- KBiS2 (potassium bismuth sulfide) (P-3m1, No. 164), (10-10) slab, d_slab = 7.0 Å: PBEsol conduction band minimum below the vacuum level 3.51 eV
- Ga4N2PAs (Cm, No. 8), (010) slab, d_slab = 5.3 Å: HSE06 conduction band minimum below the vacuum level 4.11 eV
- NaAgIn2Te4 (sodium silver indium telluride) (I-42m, No. 121), (100) slab, d_slab = 9.6 Å: HSE06 conduction band minimum below the vacuum level 4.01 eV
- SrSn2Te3 (C2/m), (010) surface, 13.7 Å film: N12 conduction band minimum below the vacuum level 4.37 eV